| Formula | Symmetry | System | Theory | Remark | E$_{surf}$ [J/m²] |
|---|---|---|---|---|---|
| Ca$_{2}$TaMoO$_{6}$ (011) | P2$_{1}$/c | - | r²SCAN+U+rVV10 | - | 1.83 |
| Pd4Se | P-421c | (211) surface | r2SCAN | - | 1.20 |
| TaNbS$_{4}$ (001) | Pm | - | r²SCAN+D4 | - | 0.14 |
| Hf3Si2 | P4/mbm | (110) surface | PBEsol | - | 2.48 |
| HfTa$_{2}$Si$_{6}$ (010) | C222 | - | r2SCAN | - | 2.19 |
| Pd$_{8}$Au$_{2}$Tl (112) | C2/m | - | r2SCAN | - | 1.29 |
| beta-gallium oxide hydroxide (120) | - | - | r²SCAN+rVV10 | - | 1.20 |
| MnFe$_{3}$Co$_{4}$ (310) | Im-3m | - | r2SCAN | - | 2.91 |
| Zr$_{4}$TaN$_{4}$ (310) | I4/m | - | r2SCAN | - | 1.72 |
| NaPt$_{4}$Si$_{4}$ (310) | I422 | - | r2SCAN | - | 1.15 |
| cubic antiperovskite Sr$_{3}$BiN (110) | - | - | r2SCAN | may be polar | 1.26 |
| Ti$_{2}$GaGe$_{3}$ (001) | Amm2 | - | r2SCAN | - | 1.22 |
| Ba2ZnAs2 | Ibam | (010) surface | r²SCAN+rVV10 | - | 0.47 |
| Ba$_{3}$Rh$_{4}$Zn$_{4}$ (321) | I-43m | - | r2SCAN | - | 1.03 |
| Zr$_{4}$BN$_{3}$ (101) | Cmcm | - | r2SCAN | - | 1.75 |
| YZnPO (103) | P4/nmm | - | r²SCAN+rVV10 | may be polar | 1.22 |
| K$_{4}$MgBr$_{6}$ (01-12) | R-3c | - | r²SCAN+rVV10 | - | 0.31 |
| C15 Laves phase CeIr$_{2}$ (100) | - | - | PBEsol | - | 2.05 |
| Mg3V2O8 | Cmce | (130) surface | r²SCAN+rVV10 | - | 1.14 |
| Nb$_{3}$Al$_{2}$C (310) | P4$_{1}$32 | - | r2SCAN | - | 2.57 |
| Ba2CuWO6 | I4/mmm | (001) surface | r2SCAN | - | 1.01 |
| Co3Si | P63/mmc | (0001) surface | r2SCAN | - | 1.72 |
| M'-LuTaO4 | P2/c | (11-1) surface | r2SCAN | - | 1.03 |
| LaSbS3 | Pna21 | (010) surface | r2SCAN | - | 0.28 |